- Hg₃In₂Se₆ in R3, rhombohedral, neutral Se vacancy (VSe): r²SCAN+rVV10 change of the net moment by a vacancy 0.00 μB